Calculations on Cr2TeSe2 (Immm) with r2SCAN meta-GGA yield an on-site magnetic moment m_Cr of 3.06 Bohr magnetons, an on-site magnetic moment m_Te of -0.16 Bohr magnetons and an on-site magnetic moment m_Se of -0.20 Bohr magnetons. Calculations on Li2MnScS4 (P2/m) with r2SCAN meta-GGA yield an on-site magnetic moment m_Mn of 3.81 Bohr magnetons.